DFT results

We ran DFT-PBEsol on monoclinic PbSnCu4Se6 [No. 8] and found that its Debye temperature derived from elastic moduli is 204.3 K.
When orthorhombic AlB2N3 [No. 44] ((010)-plane biaxial strain: +1%) is calculated with DD-RSH-CAM, the theoretical bandgap energy is 5.34 eV.